Relaxed structures from a DFT study of these cases:
- a Ga dangling bond (backed by three N) with Si in place of the Ga near the interface of SiO2 on GaN(1-100)
- a Ga dangling bond (backed by three N) near the interface of SiO2 on GaN(1-100)

They can include metastable forms and reference structures, such as a clean host or a free molecule. Learned potentials proposed many of the starting structures, and made any amorphous part.

A periodic cell (Ga79H3N80O70Si36, charge +4), relaxed in r2SCAN:
268
Lattice="12.7344 0 0 0 10.3688 0 -0.7418 0.9081 25.2844" pbc="T T T"
N 10.904 4.7 0.419
Ga 10.915 2.726 0.578
N 4.588 4.849 0.622
Ga 10.954 7.938 0.638
Ga 1.404 8.044 0.587
N 10.866 9.884 0.644
N 1.473 10.028 0.598
Ga 1.41 2.795 0.67
N 7.722 4.614 0.703
N 1.407 4.747 0.663
Ga 4.595 2.89 0.785
Ga 7.738 8.027 0.764
Ga 4.542 8.074 0.805
N 4.628 10.016 0.833
Ga 7.736 2.704 0.931
N 7.703 9.977 0.911
Ga 12.534 0.236 1.486
Ga 9.354 5.346 1.536
Ga 12.492 5.417 1.461
N 12.519 2.186 1.571
Ga 2.976 5.477 1.585
N 9.364 7.302 1.626
N 12.565 7.373 1.587
Ga 9.369 0.212 1.716
Ga 2.988 0.287 1.687
N 2.991 2.237 1.681
N 9.412 2.151 1.723
Ga 6.176 5.418 1.651
N 2.923 7.422 1.679
N 6.167 7.371 1.696
Ga 6.148 0.276 1.838
N 6.122 2.209 1.83
Ga 12.513 2.826 3.405
N 2.975 4.816 3.436
N 9.352 4.777 3.424
N 12.509 4.789 3.351
Ga 12.537 8.011 3.417
N 12.531 9.974 3.378
Ga 9.37 2.824 3.515
Ga 2.966 2.861 3.495
N 6.155 4.807 3.502
Ga 2.936 8.032 3.502
Ga 6.149 8.011 3.54
Ga 9.352 7.979 3.474
N 9.353 9.93 3.528
N 2.968 9.988 3.505
Ga 6.147 2.859 3.604
N 6.152 9.954 3.619
Ga 1.353 5.431 4.338
Ga 10.952 5.417 4.346
Ga 10.97 0.227 4.38
Ga 1.352 0.256 4.37
N 1.359 2.211 4.384
N 10.965 2.183 4.412
Ga 4.546 5.447 4.403
Ga 7.772 5.423 4.394
N 1.355 7.385 4.423
N 4.537 7.394 4.436
N 7.765 7.37 4.425
N 10.963 7.37 4.39
Ga 7.775 0.235 4.456
Ga 4.539 0.257 4.458
N 4.539 2.209 4.463
N 7.777 2.191 4.451
Ga 1.357 2.847 6.215
Ga 10.934 2.838 6.236
N 1.361 4.801 6.199
N 4.555 4.807 6.25
N 7.759 4.793 6.243
N 10.934 4.793 6.208
Ga 10.949 8.013 6.238
N 1.362 9.982 6.224
N 10.946 9.967 6.233
Ga 7.764 2.841 6.273
Ga 4.549 2.855 6.274
Ga 1.364 8.025 6.254
Ga 4.54 8.027 6.275
Ga 7.754 8.016 6.267
N 4.544 9.977 6.286
N 7.758 9.967 6.288
Ga 2.945 5.444 7.14
Ga 2.943 10.624 7.147
N 2.946 2.207 7.158
N 6.158 2.204 7.175
N 9.354 2.199 7.191
N 12.517 2.198 7.165
Ga 6.162 5.436 7.158
Ga 9.355 5.427 7.165
Ga 12.515 5.434 7.152
N -0.203 7.388 7.217
N 2.945 7.398 7.219
N 6.143 7.388 7.18
N 9.362 7.38 7.167
Ga 6.153 10.618 7.159
Ga 9.363 10.614 7.169
Ga 12.52 10.614 7.156
Ga 9.339 2.845 9.028
Ga -0.244 2.856 8.981
Ga 2.956 2.869 8.965
Ga 6.175 2.861 8.994
N -0.222 4.808 9.005
N 2.947 4.817 8.985
N 6.163 4.808 9.009
N 9.347 4.793 9.015
Ga 6.145 8.011 9.019
Ga 9.363 8.02 9.001
N -0.212 9.966 9.015
N 2.952 9.979 9.006
N 6.145 9.967 9.004
N 9.35 9.979 9.009
Ga -0.196 8.01 9.071
Ga 2.946 8.022 9.069
Ga 4.565 10.626 9.834
N 1.368 2.19 9.873
N 4.559 2.196 9.879
Ga 4.552 5.449 9.889
Ga 1.363 5.466 9.926
N 7.758 7.366 9.879
Ga 1.358 10.619 9.863
Ga 7.741 10.639 9.891
Ga 10.935 10.622 9.933
N 7.736 2.223 9.968
N 10.93 2.208 9.955
Ga 7.765 5.415 9.959
Ga 10.924 5.42 9.97
N 4.541 7.412 10.008
N 10.944 7.374 9.969
N 1.393 7.424 10.119
Ga 1.322 2.885 11.642
Ga 4.606 2.86 11.67
N 1.363 4.817 11.736
N 4.547 4.79 11.696
Ga 7.762 8.031 11.668
N 7.695 9.983 11.687
Ga 7.726 2.85 11.831
Ga 10.924 2.862 11.792
N 7.775 4.788 11.83
N 10.909 4.803 11.823
Ga 10.951 7.998 11.796
N 4.424 9.994 11.807
N 10.972 9.954 11.751
Ga 4.549 7.97 11.878
N 1.506 9.969 11.867
Ga 1.421 7.955 12.062
Si 2.967 10.718 12.257
N 2.95 2.039 12.505
N -0.171 2.145 12.624
N 6.225 7.344 12.637
Ga 9.322 10.588 12.611
N 6.091 2.146 12.74
N 9.335 2.149 12.659
Ga 2.976 5.379 12.687
Ga 6.14 5.375 12.698
N 9.311 7.437 12.669
Ga 6.177 10.578 12.733
Ga -0.225 5.361 12.796
Ga 9.344 5.455 12.839
Ga -0.238 10.574 12.767
N -0.239 7.324 12.926
N 3.081 7.342 13.105
H 9.367 2.415 13.648
O 2.87 4.301 14.109
Si 2.879 2.734 14.213
O 5.884 4.396 14.208
O 6.044 9.548 14.205
O 9.118 9.795 14.201
Si 0.026 2.732 14.277
O -0.115 4.319 14.282
Si 6.351 7.977 14.296
Si 9.204 8.2 14.282
O -0.133 9.603 14.286
Si 5.738 2.816 14.368
O 9.549 5.067 14.596
Si 12.164 8.078 14.552
O 1.49 2.148 14.759
O 4.265 2.206 14.798
Si 3.593 7.493 14.904
O 7.813 7.611 14.904
O 10.607 7.809 14.947
O 11.615 1.91 15.048
O 5.175 7.11 14.981
O 6.649 2.141 15.465
O 3.577 8.99 15.574
O 2.814 6.422 15.81
O 0.157 7.358 15.778
Si 9.397 4.718 16.169
O 7.923 4.13 16.415
Si 11.373 2.282 16.616
O 10.419 3.554 16.617
Si 7.302 2.715 16.835
O 8.28 1.49 17.12
O 0.074 2.686 17.223
Si 3.851 9.226 17.214
O 9.603 5.883 17.259
O 10.792 1.025 17.429
Si 0.085 7.588 17.407
Si 2.774 6.423 17.462
O 0.369 9.175 17.564
O 2.741 10.337 17.596
O 1.246 6.598 17.949
O 3.617 7.751 17.858
O 5.248 9.683 17.92
O 6.374 3.029 18.096
O 3.432 5.123 18.142
Si 9.364 1.059 18.201
O 11.468 7.29 18.208
Si 1.41 10.009 18.466
Si 10.11 6.531 18.651
Si 0.444 2.518 18.796
O 9.031 9.988 18.762
O 0.805 0.977 19.088
O 1.652 3.485 19.105
O 8.923 7.484 19.173
O 9.394 2.204 19.347
O 4.17 2.818 19.321
Si 3.12 4.035 19.32
Si 5.752 2.581 19.513
Si 5.618 9.87 19.528
O 1.833 9.001 19.636
O 11.926 2.954 19.697
O 6.062 1.031 19.783
Si 8.53 8.895 19.823
O 10.441 5.577 19.94
O 6.911 8.983 19.981
Si 10.607 2.382 20.412
O 4.301 9.588 20.454
O 6.358 3.414 20.774
O 3.178 4.673 20.797
Si 2.926 8.782 20.784
O 10.939 0.901 20.946
O 3.326 7.24 20.872
O 8.179 5.3 21.194
O 5.515 5.859 21.225
O 9.395 9.12 21.202
Si 9.78 5.048 21.328
O 10.116 3.47 21.496
Si 6.692 4.788 21.549
Si 3.911 5.903 21.495
O 12.049 8.959 21.773
Si 10.709 9.901 21.763
O 2.065 9.15 22.107
O 10.36 5.743 22.718
Si 0.587 9.276 22.755
O 3.532 5.824 23.089
O 0.317 10.856 23.114
O 6.67 4.7 23.192
O 10.538 10.403 23.297
O 2.64 0.885 23.845
O 8.221 11.003 23.836
O 5.442 11.05 23.897
O 8.285 6.642 23.968
Si 9.895 6.46 24.089
O 0.587 8.412 24.137
Si 1.103 1.284 24.245
O 5.663 6.893 24.17
Si 9.761 1.019 24.268
Si 6.911 5.881 24.251
O 10.092 2.585 24.363
O 0.794 2.846 24.363
Si 4.061 6.649 24.351
O 10.48 7.916 24.374
Si 6.872 1.16 24.534
Si 4.042 1.296 24.491
O 4.112 2.891 24.545
O 3.479 8.125 24.523
H 7.155 8.704 24.514
O 6.992 2.734 24.658
H 0.698 5.988 24.978

A periodic cell (Ga79H3N80O70Si36), relaxed in r2SCAN:
268
Lattice="12.7344 0 0 0 10.3688 0 -0.7418 0.9081 25.2844" pbc="T T T"
N 10.896 4.709 0.411
Ga 10.908 2.736 0.591
N 4.575 4.845 0.624
Ga 10.934 7.942 0.65
Ga 1.395 8.047 0.603
N 10.854 9.895 0.643
N 1.466 10.037 0.598
Ga 1.407 2.799 0.684
N 7.715 4.615 0.694
N 1.398 4.752 0.667
Ga 7.742 8.021 0.693
Ga 4.596 2.888 0.8
Ga 4.553 8.065 0.804
N 4.626 10.019 0.827
Ga 7.736 2.704 0.945
N 7.702 9.99 0.903
Ga 12.522 0.242 1.494
Ga 9.34 5.367 1.543
Ga 12.483 5.428 1.468
N 12.514 2.192 1.571
Ga 2.97 5.484 1.593
N 9.345 7.316 1.626
N 12.551 7.38 1.586
Ga 9.351 0.215 1.723
Ga 2.988 0.286 1.691
N 2.984 2.237 1.682
N 9.409 2.16 1.725
Ga 6.172 5.43 1.65
N 2.922 7.426 1.671
N 6.163 7.374 1.684
Ga 6.152 0.271 1.837
N 6.115 2.21 1.832
N 12.506 4.789 3.347
Ga 12.512 2.826 3.413
N 2.973 4.813 3.433
N 9.35 4.777 3.417
Ga 12.533 8.01 3.423
N 12.529 9.974 3.372
Ga 9.375 2.825 3.521
Ga 2.969 2.858 3.502
N 6.155 4.805 3.492
Ga 2.943 8.028 3.501
Ga 6.161 8.002 3.523
Ga 9.353 7.973 3.466
N 9.354 9.931 3.526
N 2.968 9.985 3.498
Ga 6.152 2.855 3.607
N 6.152 9.951 3.61
Ga 1.353 5.431 4.338
Ga 10.948 5.422 4.346
Ga 10.966 0.225 4.382
Ga 1.353 0.252 4.368
N 1.358 2.208 4.377
N 7.778 2.189 4.447
N 10.965 2.182 4.411
Ga 4.549 5.446 4.399
Ga 7.771 5.424 4.39
N 1.357 7.382 4.413
N 4.541 7.39 4.424
N 7.765 7.369 4.422
N 10.96 7.371 4.39
Ga 7.773 0.23 4.455
Ga 4.543 0.25 4.455
N 4.539 2.205 4.456
Ga 1.362 2.837 6.216
Ga 10.943 2.83 6.237
N 1.364 4.793 6.19
N 4.56 4.797 6.238
N 7.763 4.787 6.233
N 10.939 4.787 6.2
Ga 1.371 8.02 6.25
Ga 10.958 8.009 6.236
N 1.367 9.975 6.209
N 10.954 9.963 6.226
Ga 4.554 2.844 6.272
Ga 7.769 2.832 6.271
Ga 4.547 8.02 6.266
Ga 7.76 8.011 6.261
N 4.548 9.97 6.272
N 7.762 9.962 6.279
N 2.95 2.197 7.143
Ga 2.951 5.434 7.135
Ga 12.52 5.428 7.148
N 6.164 2.196 7.164
N 9.359 2.192 7.184
N 12.521 2.192 7.157
Ga 6.165 5.428 7.152
Ga 9.359 5.421 7.155
N -0.196 7.379 7.208
N 2.953 7.386 7.202
N 6.148 7.379 7.17
N 9.367 7.373 7.159
Ga -0.203 10.605 7.162
Ga 2.948 10.611 7.154
Ga 6.151 10.608 7.164
Ga 9.366 10.605 7.162
Ga -0.222 2.837 8.982
Ga 2.959 2.841 8.963
Ga 6.167 2.841 8.992
Ga 9.345 2.833 9.023
N -0.218 4.793 8.992
N 2.953 4.798 8.969
N 6.169 4.794 8.993
N 9.354 4.783 8.999
Ga 6.142 8.014 9.009
Ga 9.372 8.015 8.991
N -0.197 9.963 8.999
N 2.955 9.965 8.979
N 6.142 9.963 8.988
N 9.356 9.971 8.997
Ga -0.177 8.014 9.063
Ga 2.954 8.021 9.058
N 1.372 2.174 9.856
N 4.563 2.182 9.856
N 10.936 2.198 9.943
Ga 4.555 5.435 9.881
Ga 7.769 5.405 9.938
Ga 1.372 5.451 9.918
N 7.764 7.357 9.862
Ga 1.395 10.584 9.937
Ga 4.538 10.595 9.9
Ga 7.735 10.623 9.877
Ga 10.953 10.608 9.914
N 7.741 2.21 9.952
Ga 10.932 5.41 9.954
N 4.548 7.391 9.989
N 10.955 7.364 9.953
N 1.403 7.403 10.097
Ga 1.391 2.837 11.64
Ga 7.766 8.032 11.646
Ga 4.54 2.812 11.662
N 1.366 4.802 11.719
N 4.555 4.773 11.677
N 4.441 9.989 11.747
N 7.704 9.978 11.678
N 10.971 9.95 11.732
Ga 7.713 2.83 11.814
Ga 10.944 2.843 11.781
N 7.784 4.774 11.801
N 10.911 4.792 11.808
Ga 10.964 8 11.775
N 1.49 9.97 11.796
Ga 4.554 8.024 11.854
Ga 1.438 8.012 12.038
N 2.952 2.074 12.512
N -0.159 2.138 12.613
N 9.338 2.142 12.642
N 6.236 7.335 12.61
N 9.32 7.42 12.646
Ga 9.327 10.576 12.593
N 6.086 2.136 12.717
Ga 2.984 5.375 12.665
Ga 6.137 5.37 12.651
Ga -0.172 10.543 12.705
Ga 6.106 10.547 12.672
Ga -0.204 5.356 12.755
Ga 9.343 5.438 12.81
Si 2.971 10.529 12.816
N -0.231 7.319 12.908
N 3.096 7.33 13.101
H 9.365 2.411 13.628
O 2.877 4.343 14.119
Si 0.038 2.744 14.249
Si 2.895 2.755 14.161
O 5.965 4.406 14.185
O 6.107 9.542 14.19
O 9.165 9.77 14.191
Si 5.755 2.829 14.326
O -0.171 4.329 14.261
Si 6.369 7.967 14.259
Si 9.217 8.174 14.255
O -0.227 9.609 14.273
Si 12.152 8.069 14.516
O 9.471 5.033 14.586
O 1.495 2.236 14.788
O 4.287 2.304 14.829
Si 3.616 7.504 14.88
O 7.828 7.592 14.888
O 10.606 7.744 14.938
O 11.631 1.923 15.048
O 5.197 7.101 14.956
O 6.699 2.158 15.414
O 3.647 8.947 15.661
O 2.849 6.443 15.829
O 0.164 7.373 15.758
Si 9.363 4.72 16.161
O 7.9 4.152 16.514
Si 11.363 2.297 16.595
O 10.38 3.546 16.606
Si 7.277 2.711 16.814
O 8.254 1.489 17.138
O 0.037 2.723 17.249
O 9.623 5.892 17.241
Si 3.887 9.188 17.266
O 10.781 1.038 17.42
Si 0.102 7.596 17.377
Si 2.789 6.424 17.465
O 0.406 9.176 17.556
O 2.796 10.321 17.662
O 1.249 6.594 17.934
O 3.627 7.727 17.942
O 5.286 9.645 17.979
O 6.289 2.956 18.051
Si 9.36 1.086 18.2
O 3.427 5.11 18.154
O 11.486 7.309 18.196
Si 1.434 10.002 18.477
Si 10.123 6.552 18.624
Si 0.429 2.516 18.803
O 9.029 10.032 18.804
O 0.801 0.975 19.069
O 1.643 3.478 19.108
O 8.939 7.519 19.141
O 9.402 2.248 19.33
Si 3.106 4.033 19.333
O 4.148 2.811 19.369
Si 5.734 2.566 19.508
Si 5.625 9.857 19.58
O 11.94 2.952 19.743
O 1.819 9.008 19.668
O 6.046 1.026 19.832
Si 8.548 8.908 19.841
O 10.439 5.608 19.928
O 6.931 8.986 20.034
Si 10.593 2.402 20.422
O 4.302 9.569 20.496
O 6.384 3.434 20.722
O 3.138 4.675 20.807
Si 2.909 8.778 20.818
O 10.896 0.916 20.949
O 3.306 7.234 20.882
O 8.167 5.339 21.152
O 5.482 5.841 21.216
O 9.416 9.106 21.215
Si 9.768 5.088 21.319
O 10.092 3.505 21.485
Si 6.689 4.799 21.531
Si 3.881 5.897 21.515
O 12.058 8.989 21.772
Si 10.713 9.916 21.788
O 2.065 9.148 22.137
O 10.354 5.774 22.701
Si 0.585 9.292 22.784
O 3.48 5.814 23.095
O 0.321 10.88 23.108
O 6.695 4.68 23.156
O 10.534 10.432 23.305
O 2.635 0.895 23.844
O 8.216 11.051 23.822
O 8.271 6.604 23.937
O 5.433 11.082 23.887
Si 9.878 6.472 24.096
O 5.633 6.824 24.124
Si 6.899 5.853 24.244
O 0.552 8.433 24.151
Si 9.75 1.042 24.282
Si 1.099 1.294 24.258
O 10.097 2.607 24.361
O 0.791 2.857 24.364
Si 4.04 6.634 24.36
O 10.437 7.935 24.365
Si 6.866 1.179 24.544
Si 4.035 1.31 24.5
O 4.08 2.906 24.542
O 3.481 8.116 24.516
H 7.049 8.732 24.469
O 6.961 2.752 24.663
H 0.688 5.998 24.985

A periodic cell (Ga79H3N80O70Si36, charge +2), relaxed in HSE06:
268
Lattice="12.7344 0 0 0 10.3688 0 -0.7418 0.9081 25.2844" pbc="T T T"
N 10.895 4.696 0.433
Ga 10.904 2.723 0.599
N 4.571 4.827 0.631
Ga 1.394 8.036 0.595
N 1.46 10.025 0.608
Ga 1.403 2.786 0.688
N 7.715 4.603 0.711
N 1.394 4.738 0.679
Ga 10.933 7.93 0.656
Ga 7.738 8.01 0.703
N 10.852 9.882 0.651
Ga 4.591 2.87 0.802
Ga 4.55 8.048 0.805
N 4.619 10.002 0.84
Ga 7.73 2.689 0.943
N 7.696 9.977 0.918
Ga 12.518 0.231 1.491
Ga 9.338 5.356 1.545
Ga 12.481 5.419 1.47
N 12.511 2.18 1.583
Ga 6.168 5.417 1.647
Ga 2.969 5.473 1.589
N 9.344 7.305 1.639
N 12.552 7.37 1.595
Ga 9.347 0.204 1.721
Ga 2.984 0.273 1.689
N 9.403 2.148 1.735
N 2.98 2.224 1.693
N 2.917 7.413 1.679
N 6.157 7.36 1.697
Ga 6.146 0.26 1.838
N 6.111 2.199 1.841
Ga 12.51 2.818 3.412
N 2.972 4.806 3.444
N 9.349 4.769 3.432
N 12.505 4.781 3.362
Ga 12.533 8.001 3.421
N 12.527 9.966 3.386
Ga 2.967 2.85 3.5
Ga 9.372 2.817 3.519
N 6.153 4.797 3.504
Ga 2.94 8.019 3.497
Ga 6.159 7.993 3.522
Ga 9.352 7.964 3.466
N 9.353 9.923 3.536
N 2.965 9.977 3.511
Ga 6.15 2.848 3.605
N 6.15 9.943 3.623
Ga 1.352 5.425 4.333
Ga 10.946 5.415 4.345
Ga 1.351 0.247 4.362
Ga 4.541 0.244 4.449
Ga 7.773 0.223 4.449
Ga 10.963 0.219 4.376
N 1.357 2.202 4.391
N 10.963 2.176 4.423
Ga 4.548 5.439 4.395
Ga 7.769 5.417 4.388
N 1.356 7.377 4.426
N 4.538 7.385 4.437
N 7.763 7.362 4.434
N 10.96 7.365 4.402
N 4.537 2.198 4.47
N 7.775 2.182 4.46
Ga 1.361 2.839 6.211
Ga 10.94 2.83 6.232
N 1.365 4.794 6.206
N 7.763 4.785 6.248
N 10.939 4.786 6.217
Ga 1.369 8.016 6.246
Ga 10.954 8.004 6.231
N 1.366 9.974 6.228
N 10.95 9.96 6.241
Ga 4.556 2.846 6.267
Ga 7.771 2.832 6.267
N 4.56 4.798 6.254
Ga 4.548 8.015 6.262
Ga 7.762 8.005 6.255
N 4.549 9.968 6.288
N 7.763 9.959 6.292
Ga 2.951 5.438 7.128
Ga 6.167 5.429 7.147
Ga 12.519 5.429 7.143
Ga 2.949 10.617 7.132
Ga 6.159 10.609 7.145
Ga 12.523 10.608 7.144
N 2.951 2.2 7.162
N 6.163 2.196 7.18
N 9.359 2.193 7.198
N 12.523 2.192 7.172
Ga 9.358 5.421 7.156
N -0.196 7.382 7.223
N 2.952 7.391 7.22
N 6.147 7.38 7.183
N 9.367 7.374 7.174
Ga 9.366 10.606 7.159
Ga 9.347 2.841 9.018
Ga -0.236 2.853 8.972
Ga 2.963 2.865 8.954
Ga 6.184 2.857 8.983
N -0.215 4.804 9.01
N 2.955 4.813 8.987
N 6.17 4.804 9.011
N 9.355 4.789 9.019
Ga 6.154 8.005 9.004
Ga 9.371 8.015 8.99
N -0.205 9.962 9.017
N 2.959 9.975 9.007
N 6.152 9.963 9.003
N 9.357 9.975 9.012
Ga -0.189 8.005 9.059
Ga 2.955 8.017 9.055
Ga 1.365 10.62 9.842
Ga 4.573 10.625 9.814
N 1.377 2.188 9.875
N 4.566 2.192 9.88
Ga 4.56 5.446 9.876
Ga 7.773 5.412 9.947
Ga 1.371 5.463 9.914
N 7.764 7.364 9.88
Ga 7.748 10.635 9.877
Ga 10.942 10.619 9.92
N 7.742 2.22 9.967
N 10.939 2.207 9.956
Ga 10.93 5.418 9.961
N 4.549 7.409 10.006
N 10.953 7.372 9.97
N 1.403 7.421 10.118
Ga 1.329 2.886 11.633
Ga 4.615 2.86 11.659
N 1.372 4.818 11.732
N 4.555 4.788 11.689
Ga 7.769 8.032 11.657
N 7.7 9.984 11.681
N 10.981 9.956 11.746
Ga 7.736 2.849 11.817
Ga 10.932 2.861 11.781
N 7.785 4.788 11.829
N 10.915 4.804 11.825
Ga 10.958 7.999 11.785
N 4.43 9.994 11.802
Ga 4.558 7.968 11.863
N 1.518 9.969 11.864
Ga 1.431 7.954 12.044
Si 2.974 10.72 12.232
N 2.957 2.035 12.5
N -0.161 2.146 12.621
N 9.343 2.147 12.649
N 6.233 7.343 12.629
Ga 9.329 10.586 12.593
N 6.099 2.145 12.736
Ga 2.986 5.375 12.675
Ga 6.147 5.371 12.683
N 9.317 7.439 12.661
Ga 6.18 10.577 12.716
Ga -0.216 5.361 12.783
Ga 9.35 5.457 12.835
Ga -0.226 10.574 12.75
N -0.228 7.327 12.919
N 3.094 7.341 13.094
H 9.374 2.408 13.636
O 2.881 4.293 14.093
Si 2.889 2.729 14.196
O 5.884 4.392 14.193
O 6.048 9.546 14.188
O 9.124 9.797 14.185
Si 0.04 2.735 14.268
O -0.098 4.318 14.269
Si 6.358 7.979 14.28
Si 9.21 8.205 14.265
O -0.125 9.604 14.271
Si 5.743 2.817 14.356
Si 12.17 8.083 14.536
O 9.534 5.094 14.602
O 1.501 2.153 14.753
O 4.272 2.205 14.787
Si 3.607 7.493 14.886
O 7.819 7.625 14.892
O 10.615 7.824 14.929
O 11.632 1.92 15.045
O 5.187 7.112 14.969
O 6.648 2.156 15.465
O 3.593 8.982 15.565
O 2.821 6.422 15.784
O 0.153 7.37 15.77
Si 9.388 4.735 16.169
O 7.916 4.147 16.42
Si 11.367 2.295 16.606
O 10.411 3.561 16.587
Si 7.29 2.739 16.836
O 8.267 1.518 17.133
O 0.057 2.695 17.231
Si 3.856 9.212 17.208
O 9.604 5.88 17.273
O 10.774 1.036 17.4
Si 2.777 6.415 17.435
Si 0.086 7.587 17.398
O 0.372 9.166 17.571
O 2.74 10.319 17.571
O 3.628 7.732 17.831
O 1.251 6.592 17.918
O 5.242 9.67 17.926
O 6.346 3.044 18.083
O 3.426 5.112 18.11
Si 9.363 1.085 18.199
O 11.477 7.278 18.2
Si 1.424 9.993 18.465
Si 10.111 6.545 18.656
Si 0.449 2.509 18.795
O 9.02 10.022 18.761
O 0.819 0.97 19.065
O 1.666 3.471 19.073
O 8.934 7.521 19.15
O 9.425 2.236 19.33
Si 3.114 4.055 19.317
O 4.177 2.855 19.355
Si 5.756 2.597 19.515
Si 5.612 9.879 19.533
O 1.868 8.992 19.62
O 11.953 2.949 19.715
O 6.052 1.043 19.756
Si 8.536 8.921 19.823
O 10.437 5.611 19.953
O 6.915 9.003 19.974
Si 10.618 2.397 20.42
O 4.299 9.615 20.46
O 6.396 3.408 20.762
O 3.12 4.73 20.768
Si 2.927 8.802 20.809
O 10.925 0.916 20.943
O 3.372 7.276 20.902
O 8.176 5.31 21.172
O 5.493 5.812 21.225
O 9.4 9.143 21.191
Si 9.775 5.073 21.342
O 10.124 3.496 21.483
Si 3.897 5.91 21.515
Si 6.7 4.781 21.558
O 12.044 8.988 21.774
Si 10.707 9.923 21.781
O 2.046 9.171 22.099
O 10.35 5.752 22.728
Si 0.577 9.293 22.777
O 3.491 5.804 23.09
O 0.309 10.874 23.119
O 6.707 4.678 23.181
O 10.516 10.431 23.296
O 8.207 11.032 23.844
O 2.626 0.873 23.861
O 5.424 11.056 23.905
O 8.276 6.605 23.971
Si 9.881 6.459 24.115
O 0.566 8.433 24.142
O 5.632 6.814 24.151
Si 9.74 1.03 24.288
Si 1.094 1.28 24.264
Si 6.903 5.852 24.262
O 10.083 2.592 24.379
O 0.79 2.841 24.377
Si 4.039 6.616 24.363
O 10.451 7.913 24.387
Si 4.027 1.289 24.509
O 3.473 8.09 24.53
H 7.042 8.721 24.475
Si 6.856 1.159 24.554
O 4.07 2.881 24.554
O 6.943 2.73 24.672
H 0.683 5.979 24.997
